DFT results

Crystal & Symmetry & System & Functional & Remark & Result \\
\hline
PdAl3 & Pnma & (100) surface, 16.8 Å film & r2SCAN+D3(BJ) & - & E$_{surf}$ 1.8 J m-2 \\
cubic AgInBi (110) surface & F$\bar{4}$3m & 4.8 Å thick layer & DFT (r2SCAN) & doubtful & density of states within about 0.2 eV of the Fermi energy 0.558 states/eV per atom \\
cubic KBaTa$_{2}$O$_{6}$ & Fm$\bar{3}$m & neutral interstitial N atom (N$_{\mathrm{i}}$), supercell of 30 atoms & DFT (r2SCAN) & - & largest host-atom relaxation distance 0.822 Å \\
orthorhombic vanadia & Pmmn & Ge on the vanadium site (Ge$_{\mathrm{V}}$), site fraction 1/8 & DFT (r2SCAN) & - & ΔE$_{sub}$ 5.1 eV \\
cubic HfCoNiGa (110) surface & F$\bar{4}$3m & 8.5 Å thick layer & DFT-PBEsol & - & E$_{surf}$ 1.9 J m-2 \\
trigonal Hg$_{2}$ZnTe$_{3}$ (11$\bar{2}$0) surface & P3m1 & 6.7 Å thick layer & hybrid DFT (HSE06) & doubtful: it includes the strain energy of another functional's geometry & E$_{surf}$ 0.2 J m-2 \\
SrCeN2 & R-3m & neutral Sr vacancy, 28-atom cell & DFT (r2SCAN) & - & theoretical widest gap in the density of states around E$_{F}$ 1.315 eV; theoretical electronic gap between occupied and empty levels 0.000 eV \\
orthorhombic Sc$_{6}$PtCu$_{5}$ (010) surface & Cmmm & 20.5 Å thick layer & DFT-PBEsol & - & work function Φ 3.6 eV \\
trigonal Sr$_{2}$Au$_{6}$Ge$_{3}$ & P31m & - & DFT (r2SCAN) & - & a-axis lattice constant 7.828 Å; lattice constant c 4.525 Å \\
tetragonal HfVTa$_{2}$Ge$_{2}$ & I4mm & - & DFT-PBEsol & - & K$_{0}$ 168 GPa \\
ZrSnTeS$_{3}$ & - & P on the S site (P$_{\mathrm{S}}$) (site 1 of 3) in a sheet, site fraction 1/18 & AM05 & doubtful: it includes the strain energy of another functional's geometry & ΔE$_{sub}$ 2.1 eV \\
triclinic BiSe$_{2}$ (bismuth diselenide) & P$\bar{1}$ & Sn on the Bi site (Sn$_{\mathrm{Bi}}$), site fraction 1/12 & rVV10 & - & a-axis lattice constant 4.222 Å; length of lattice vector b 5.838 Å; lattice constant c 7.911 Å; ⟨d⟩ from the doped site to its 7 NNs 3.087 Å; relative variation of the volume per atom -0.503 % \\
tetragonal CaSn$_{2}$S$_{3}$ (110) surface & I4/mmm & 5.7 Å thick layer & HSEsol & - & theoretical smallest direct gap 2.275 eV \\
tetragonal SrMg$_{2}$Sn$_{2}$ (100) surface & P4/nmm & 9.5 Å thick layer & PET-OMAD-S (machine-learned potential) & - & E$_{surf}$ 0.6 J m-2 \\
tetragonal Pt$_{3}$Al & P4/mbm & Ca on the Pt site (Ca$_{\mathrm{Pt}}$) (site 3 of 3), site fraction 1/24 & DFT (LDA) & doubtful: a label or description may not fit the structure that was computed & density of states within about 0.4 eV of the Fermi energy 0.473 states/eV per atom \\
monoclinic Ba$_{2}$SrWO$_{6}$ (010) surface & C2/m & 9.0 Å thick layer & DFT-PBEsol & - & E$_{surf}$ 1.0 J m-2 \\
monoclinic MgAgSe$_{2}$O$_{6}$ & C2/m & - & mBEEF & - & density of states within about 0.4 eV of the Fermi energy 0.210 states/eV per atom \\
hexagonal CaCo$_{5}$ & P6/mmm & Hf on the Ca site (Hf$_{\mathrm{Ca}}$), site fraction 1/6 & SevenNet-l3i5 (machine-learned potential) & - & ΔE$_{sub}$ -1.1 eV \\
K2AuCoO4 & Amm2 & (010) surface, 4.4 Å film & hybrid DFT (HSE06) & - & theoretical energy band gap 3.8 eV \\
(11-20)-oriented rhombohedral Zn$_4$KP$_3$ surface & R-3m & thickness t = 4.0 Å & DFT (r2SCAN) & - & conduction band minimum below the vacuum level 2.2 eV \\
Ta4AlC3 & P63/mmc & - & TM & - & density of states within about 0.4 eV of the Fermi energy 0.320 states/eV per atom \\
Cd5ZnS2Se4 & P31m & neutral S-on-Cd antisite (next to 1 S and 3 Se), 36-atom cell & PBEsol+SOC & - & total magnetization of the cell 1.995 μB; highest spin moment of any atom 0.539 μB; max. abs. orbital moment on a single atom 0.004 μB \\
MgLa2IrO6 & P21/c & (010) surface, 5.6 Å film & DFT (r2SCAN) & - & average nearest-neighbor distance 2.044 Å; film thickness t from the outermost nuclear positions 4.766 Å; shortest interatomic distance 1.961 Å \\
monoclinic RbHgBr$_{3}$ & C2/m & - & DFT (LDA) & - & theoretical smallest direct gap 2.332 eV \\